First-principles data

PBE gives Zn5S4Se (R3m) (-0.75% uniaxial strain along [11-20]) a hole effective mass (harmonic mean over directions) of 0.401 m0, a strain energy of 0.356 meV atom⁻¹ and a σ$_{uniaxial}$ (tensile > 0) of -0.650 GPa.
PBEsol predicts that Al$_2$GaIn$_2$Sb$_5$ (Imm2) has a hole effective mass (harmonic mean over directions) of 0.059 m0.
r2SCAN gives CdMgO$_4$Zn$_2$ (Amm2) a hole effective mass (harmonic mean over directions) of 0.674 m0.
PW91 gives cubic OSZr (under biaxial strain of +0.75% in the (001) plane) a hole effective mass (harmonic mean over directions) of 0.641 m0.
GFN1-xTB (tight binding) gives Ge$_5$Si$_9$ (Cm) a hole effective mass (harmonic mean over directions) of 0.236 m0, an arithmetic mean of the Voigt and Reuss shear moduli of 41.57 GPa, an aggregate Young's modulus Y (VRH) of 106.2 GPa, a Poisson's ratio (Voigt–Reuss–Hill average) of 0.277 and an empirical Vickers hardness estimate of 6.277 GPa.
LDA predicts that theta-Al$_2$O$_3$ has a hole effective mass (harmonic mean over directions) of 4.098 m0.
PBE predicts that B$_3$Ga$_2$N$_6$Sc (P3m1) has a hole effective mass (harmonic mean over directions) of 0.634 m0.
LDA gives cubic AgBiCl$_6$Cs$_2$ (-3.6% biaxial strain in (111), no Poisson relaxation) a hole effective mass (harmonic mean over directions) of 0.294 m0, a strain energy of 21.38 meV atom⁻¹ and a direction-averaged in-plane stress σ$_{ip}$ (positive for tension) of -3.579 GPa.